DFT results

According to PBE+D3(BJ), trigonal SnZrSSe3 (space group No. 156) has an atomic volume of 24.4 A^3/atom.